coherent, periodic (110) multilayer of perovskite-phase BaTiO$_{3}$ and BaSnO$_{3}$, 1 and 1 cation planes in turn, stress-free by GGA-PBEsol (remark: not checked against measurements) → ΔE$_{f}$ w.r.t. 0.5 BaTiO$_{3}$ + 0.5 BaSnO$_{3}$ (both perovskite) -22.2 meV per formula unit